Within harmonic transition-state theory on rev-vdW-DF2, the RuH<sub>2</sub>(PF<sub>3</sub>)<sub>3</sub>* → RuH(PF<sub>3</sub>)<sub>3</sub>* + H* step on ruthenium/silicon-terminated CsCl-type RuSi(110) (remark: this method missed its lab check on barriers) is found to have a log10(k<sub>f</sub>/s⁻¹) at 200 °C of 9.7, a log10(k<sub>f</sub>/s⁻¹) at 300 °C of 10.3, a log10(k<sub>f</sub>/s⁻¹) at 400 °C of 10.8 and a 300 °C reverse rate constant per site at unit coverages, log10(k/s⁻¹) of 7.5. a rutile-type TiO<sub>2</sub>–SiO<sub>2</sub> superlattice with (100) interfaces (3/3 periodicity in cation planes, lattice fixed at its zero-stress parameters, space group P2/m, directions as in ideal rutile, single domain at T = 0 K) was studied in LDA (remark: the same calculation in r2SCAN+rVV10 missed its lab check; undoped rutile TiO2 comes out much too soft), where its Tr(ε<sub>static</sub>)/3 equals 43.7, its out-of-plane static dielectric constant equals 22.1, its ε<sub>a</sub>(0) equals 22.1, its ε<sub>b</sub>(0) equals 29.5 and its static dielectric constant along c equals 79.3. Within HSE06 on r2SCAN geometries, a Ga atom (neighbours O at 1.84, 1.87, 1.88 and 1.92 Å; H at 1.96 Å; nearest metal Ga at 2.80 Å; 1.96 Å from the defect) at interstitial H (charge 0; as H on metal; nearest metals Zn at 1.7 Å, Ga at 2.0 Å, Zn at 2.3 Å, Ga at 2.5 Å and Ga at 3.4 Å) in amorphous In-Ga-Zn-O (In:Ga:Zn = 1:1:2) (remark: a learned potential made the glass; the structure isn't a minimum in HSE06; this form is never the stable one in HSE06) is found to have an atomic s spin population ρ<sub>s</sub> in the PAW sphere of -0.008 electrons, a p contribution to the atom's net spin in its projector augmented-wave (PAW) sphere of -0.003 electrons and a d-projected spin population within the atomic PAW sphere of 0.017 electrons. Within HSE06, the point defect N<sub>i</sub> in wurtzite GaN in P6<sub>3</sub>mc (spin magnetic moments of 2 and 1 μB in charge states +1 and 0, respectively) (remark: such barriers missed their lab check, and real ones can be far lower) is found to have a Marcus barrier for electron capture in charge state +1 of 0.02 eV and a ΔE<sub>b</sub> for h⁺ capture (Marcus), initial charge state 0 of 0.29 eV. A free-standing (10-10) slab, 1.68 nm thick, of molybdenum phosphide MoP in P-6m2 (asymmetric slab of 12 atomic layers, P-terminated top surface, T = 300 K, transport along [0001], projected onto atomic spheres) was studied in r2SCAN, where its relative contribution of atomic layer 7 from the top (phosphorus) to the ballistic conductance equals 1.0 %, its relative contribution of atomic layer 8 from the top (molybdenum) to the ballistic conductance equals 13.0 %, its relative contribution of atomic layer 9 from the top (phosphorus) to the ballistic conductance equals 0.8 %, its relative contribution of atomic layer 10 from the top (molybdenum) to the ballistic conductance equals 7.3 %, its relative contribution of atomic layer 11 from the top (phosphorus) to the ballistic conductance equals 1.0 % and its relative contribution of atomic layer 12 from the top (molybdenum) to the ballistic conductance equals 19.2 %. Within r2SCAN, a nearest-neighbor H<sub>i</sub>–Vac<sub>In</sub> pair in zinc-blende InP (charge -2, C3v symmetry, local vibrational mode: the 3rd highest of 3, mostly of atoms other than the defect's H, in a phonon gap) (remark: its lab check passed, but had no case like this) is found to have a harmonic frequency shift on replacing the defect's hydrogen with deuterium of -2.2 cm^-1 and a harmonic isotopic frequency ratio ω_H/ω<sub>D</sub> (D substituted for the H atom of the defect) of 1.010. Within r2SCAN+rVV10, polar orthorhombic (Pca2_1) ZrO<sub>2</sub>, Y on 6.25% of cation sites, compensating O vacancies on 1.56% of O sites, uncompensated O vacancies on 1.56% of O sites (σ = 0, single SQS configuration, Zr<sub>30</sub>Y<sub>2</sub>O<sub>62</sub>) is found to have a mean net Bader charge of Y of 2.24 e, a mean net Bader charge of Zr of 2.65 e and a mean net Bader charge of O of -1.35 e. Within r2SCAN, the recoil ejection of F from the surface of dimerized Si<sub>0.5</sub>Ge<sub>0.5</sub>(100) (2×1) precovered with one H per dimer atom and loaded with an additional 1.6 HF per nm² (momentum imparted along the outward normal to F lying 0.23 Å below the uppermost atom and held to the surface by 1 F-Si bond, 1.22 nm² surface cell at 0 K) is found to have a F–Si bond length to the surface before the recoil of 1.60 Å and a Bader charge on the kicked F atom before the kick of -0.86 e. Within HSE06 ΔSCF on r2SCAN+rVV10 geometries, a C atom (in a molecule with no bond to the surface; bonded to 3 H and Si; one of 3 alike) of intact adsorbed SiMe3(NMe2) on SiO<sub>2</sub>(101) (α-cristobalite, single SiOH: 4.9 nm⁻²) (θ = 0.61 nm⁻²) (remark: not checked against measurements) is found to have a C 1s core-electron binding energy (CEBE) relative to that of C with 3 H and one Si as bonded neighbours in the free Me3SiNMe2 molecule of 0.05 eV. monoclinic (P21/c) HfO2 with Ta on 12.5% of the cation sites and N on 6.25% of the anion sites (stress-free, one quasi-random Hf28Ta4O60N4 cell) was studied in HSE06 (remark: not checked against measurements), where its mean optical dielectric constant equals 4.57. Within scalar-relativistic r2SCAN, an isolated pair of neutral Be and K atoms (lowest electronic state found, classical scattering by the repulsive part of the potential, by centre-of-mass energy) (remark: not checked against measurements) is found to have a transport cross section at 100 eV of 2.00 Å², a transport cross section at 300 eV of 0.917 Å², a transport cross section at 1000 eV of 0.348 Å² and a transport cross section at 3000 eV of 0.123 Å². Within r2SCAN+rVV10, free-standing graphene with a single C vacancy, at 2% biaxial tension (periodically repeated sheet, 71 atoms in the repeat unit) is found to have a work function of 4.54 eV.